According to PBEsol on HSE06 geometries, a Ge dangling bond (backed by three O) (charge 0; spin moment 1 μB; 3.6 Å into the amorphous GeO2 from the interface; nearest its centre are Ge at 0.0 Å, O at 1.7 Å and O at 1.8 Å) in a stack of GeO2/Ge(001) (remark: atoms' shifts narrowly missed their lab check; one small model of the interface) has an initial-state contribution to the defect-induced Ge 2p binding-energy shift of an atom 0.0 Å from the defect's center of 0.01 eV, an initial-state contribution to the defect-induced O 1s binding-energy shift of an atom 1.7 Å from the defect's center of 0.20 eV, a defect-induced initial-state O 1s binding-energy shift averaged over 2 atoms 1.8 Å from the defect center of 0.15 eV, an initial-state contribution to the defect-induced Ge 2p binding-energy shift of an atom 3.0 Å from the defect's center of 0.02 eV, an initial-state contribution to the defect-induced Ge 2p binding-energy shift of an atom 3.2 Å from the defect's center of 0.03 eV and an initial-state contribution to the defect-induced Ge 2p binding-energy shift of an atom 3.3 Å from the defect's center of 0.03 eV.